formula & space group & case & method & result \\
\hline
tetragonal Au2Zn2In & I4/mmm & substitutional Sn on the In site, 1 out of 5 & r2SCAN meta-GGA & lattice constant a 3.749 Å; lattice constant c 13.14 Å; mean distance from the doped site to its 8 nearest neighbours 3.038 Å; change in volume per atom 0.509 % \\
In5AlSb6 & P3m1 & As substituting for Sb (site 4 of 6), 1 in 18 & r2SCAN meta-GGA & lattice constant a 4.570 Å; lattice constant c 22.40 Å; mean distance from the doped site to its 4 nearest neighbours 2.627 Å; change in volume per atom -1.181 % \\